DFT results

| compound | space group | case | theory | surface energy per unit area [J m-2] |
|---|---|---|---|---|
| Al1 Ga1 In1 P3 | Imm2, No. 44 | (010) face, t<sub>film</sub> = 4.0 Å | PBE | 0.57 |